Simulation summary

Within r2SCAN+rVV10 on rev-vdW-DF2 geometries, an ordered monolayer of the sulfonic acid C18H38O3S (R-SO3H → RSO3* + ½ H2, R = octadecyl) on pristine (111) facet of Cu (coverage 4.55 molecules nm⁻², 1 per surface cell) (remark: not checked against measurements) is found to have an average reaction energy per adsorbate (uncoated surface and gas as reference, negative = favourable) of -2.76 eV and a substrate work function before coating of 4.96 eV.